First-principles data

Within DFT (PBE), tetragonal FeCoPt (space group I4mm) is found to have a magnetic moment per atom of 1.64 μB/atom.